Computed values

formula; symmetry; case; functional; remark; result
clean β-Si3N4(0001) surface; -; "band of the rock of CH3 bonded to N (mixed with the antisymmetric deformation of CH3 bonded to N; the highest in wavenumber of 3 such; one mode per cell) at the reacting site after the step SiMe3(NMe2) → SiMe3* + NMe2*, 1.5 nm² surface cell"; rev-vdW-DF2; "not checked against measurements; the product may have lower forms"; integrated IR absorption intensity per cell, polarised along the surface normal 18 km/mol
polar orthorhombic HfO2 (space group Pca2_1) with 3.12% of the cations replaced by La and 1.56% of the anions replaced by H; -; at zero stress, single quasirandom Hf31LaO63H supercell without domain walls, tensor axes: 1 long axis, 3 along P (P = 0 in fluorite); r²SCAN+rVV10; -; "clamped-ion term e33^(0) 0.60 C/m²; e33 − e33^(0), with e33^(0) the clamped-ion term -2.03 C/m²; elastic constant C33 without internal-strain relaxation 444 GPa"
reaction of adsorbed Si3H8 with adsorbed I to form adsorbed SiH3SiH2SiH2 and HI on the Si-terminated (210) surface of HfSi (lattice constants b < c < a); -; -; optB88-vdW//rev-vdW-DF2; "not checked against measurements; an adsorbate has partly split"; ΔEr (each adsorbed species calculated separately) 1.07 eV
fluorinated rutile SnO2(110), with 4.7 terminal F and 4.7 bridging F per nm²; -; "Cl atom (in Cl2MoO2; bonded to Mo; one of 2 alike) of reacted MoO2Cl2 (turned into Cl2FMoO2 (with F from the slab, on F and Sn)), coverage 0.78 per nm²"; PBEsol ΔSCF on r²SCAN+rVV10 geometries; "its lab check passed, but had no case like this; other products may be lower"; Cl 2p3/2 BE (vs. E_vac of the adsorbate-free surface, one-point calibration to experiment) 204.71 eV
SiHCl2 on Si-terminated NbSi2(10-12) with a preadsorbed CH3 density of 7.8 × 10¹⁴ cm⁻²; -; supercell area of 1.53 nm²; rev-vdW-DF2; "the surface itself rearranges; may include a further rebuilding of the surface"; "nearest-neighbour Si_ads–Nb_surf distance 2.74 angstrom; largest Cl-Si bond length inside the adsorbate 2.17 angstrom; Si–H bond length in the adsorbate 1.51 angstrom"
zinc blende AlN with Mg on 8.33% of the cation sites and Sn on 8.33% of the cation sites; -; stress-free, one quasi-random Al40Mg4Sn4N48 cell; r2SCAN; not checked against measurements; lattice parameter a 4.442 angstrom
nickel disilicide; Fm-3m; Na interstitial (Na_i); r2SCAN; -; "Bader charge on Na 0.74 e; Na magnetic moment 0 μB; relaxation volume 17.3 Å^3; nearest Na–Si separation 2.48 angstrom; nearest Na–Ni separation 2.72 angstrom"
zinc-blende gallium(III) arsenide; -; As-site S next to a Ga-on-As antisite (SAs–GaAs), charge +1, spin 1, about Cs symmetry, nucleus: As with 4 Ga at 2.45 to 2.47 Å, 4.01 Å from the atom with the most spin, mean of 2 alike; HSE06; "the ground state is unsure; the isotropic part lacks core polarization; in a test radical the isotropic part was over 25% off the all-electron value"; "⁷⁵As isotropic hfcc 15.2 MHz; ⁷⁵As anisotropic HFCC (A∥ − A_iso)/2 11.8 MHz"
Σ3 (112)[1-10] symmetric tilt CSL boundary in CsCl-type IrAl with Al substituted by Co; -; one segregated atom for every 0.88 nm² of boundary; PBEsol; not checked against measurements; solute-induced change in the work of separation per solute atom in the Rice-Wang model, lowest-energy site on either fracture surface (negative = embrittling) 0.47 eV
HfO2:Mg (Pca2₁, 6.25% cation-site substitution, 3.12% of O sites vacant for charge balance); -; (111) film with εxx = εyy = 0% in the film plane, one Hf30Mg2O62 SQS supercell, homogeneous reversal via space group Pbcm, O atoms traversing the cation planes; r²SCAN+rVV10; "this method missed its lab check; real films switch at far lower fields"; "theoretical intrinsic coercivity from the steepest slope of the polarization-reversal path, forward 21.8 MV/cm; intrinsic Ec from the steepest slope of the path (backward) 17.7 MV/cm"
bare CoSi2(111), ending in a Si-Co-Si trilayer; -; Co atom (bonded to 4 C and Co, and to Si of the surface) of intact adsorbed Co2(CO)8, coverage 0.91 per nm²; RPBE ΔSCF on r²SCAN+rVV10 geometries; "its lab check passed, but had no case like this; at best metastable, as a reacted form is lower; less sure for a transition metal in a compound"; Co 2p3/2 chemical shift referenced to the substrate's own Co 2p3/2 line 1.74 eV
aqueous conversion of [Sr(C4H4O6)(OH)(H2O)5]⁻ (distorted pentagonal bipyramidal, singlet, ligand bound by 1 carboxyl O, protonated at alcohol O ×2) to [Sr(C4H4O6)(OH)(H2O)3]⁻ (capped trigonal prismatic, singlet, ligand bound by 2 alcohol OH and 1 carboxyl O, protonated at coordinated alcohol O ×2); -; "balanced by liquid water; ligand, in any protonation state: L-tartrate"; r²SCAN-D4/SMD//B3LYP-D4 with no outer waters; not checked against measurements; standard Gibbs free energy change at 25 °C 3.2 kJ mol⁻¹